CaS(100) [Fm-3m] deposited on HfSe3(001) [P2_1/m] by r²SCAN+rVV10 with HSE06 band edges → VBO (CaS relative to HfSe3) 0.0156 eV, CBO (CaS relative to HfSe3) 2.58 eV
Zn2SnO4(010) [Imma] [spinel (110)] deposited on MgO(100) [Fm-3m] by r²SCAN+rVV10 with HSE06 band edges → VBO (Zn2SnO4 relative to MgO) 0.686 eV, CBO (Zn2SnO4 relative to MgO) -3.19 eV
Ga2O3(0001) [R-3c] deposited on SiO2(101) [P4_12_12] by r²SCAN+rVV10 with HSE06 band edges → VBO (Ga2O3 relative to SiO2) 0.859 eV, CBO (Ga2O3 relative to SiO2) -2.06 eV; vs observed: the interface of Ga2O3 with SiO2 (amorphous): conduction band offset 3.1 eV (SiO2's edge is the higher, film, PECVD SiO2); the interface of SiO2 with Ga2O3: valence band offset 0.43 eV (in size, plasma-enhanced ALD SiO2 film, XPS)
NaF(100) [Fm-3m] deposited on Sc2Si2O7(110) [C2/m] by r²SCAN+rVV10 with HSE06 band edges → VBO (NaF relative to Sc2Si2O7) -1.83 eV, CBO (NaF relative to Sc2Si2O7) 0.619 eV
PbF2(110) [Fm-3m] deposited on BiOI(001) [P4/nmm] by r²SCAN+rVV10 with HSE06 band edges → VBO (PbF2 relative to BiOI) -0.242 eV, CBO (PbF2 relative to BiOI) 3.18 eV
RbHgF3(100) [Pm-3m] deposited on CdSe(10-10) [P6_3mc] by r²SCAN+rVV10 with HSE06 band edges → VBO (RbHgF3 relative to CdSe) -1.99 eV, CBO (RbHgF3 relative to CdSe) -1.22 eV
Pnma NaMgF3(010) on Pnma BaCO3(101) by r²SCAN+rVV10 with HSE06 band edges → VBO (NaMgF3 relative to BaCO3) -2.50 eV, CBO (NaMgF3 relative to BaCO3) 0.842 eV
Pm-3m CsCl(110) on Cmc21 ZrGeTe4(010) by r²SCAN+rVV10 with HSE06 band edges → VBO (CsCl relative to ZrGeTe4) -2.08 eV, CBO (CsCl relative to ZrGeTe4) 3.87 eV